Simulation summary

r2SCAN predicts that ZnFe₂Ta (Fm-3m, No. 225) has an absorption of a small sphere in water (400 to 700 nm) of 12 μm²/μm³ and an absorption of a small sphere in water (700 to 1350 nm) of 4.8 μm²/μm³.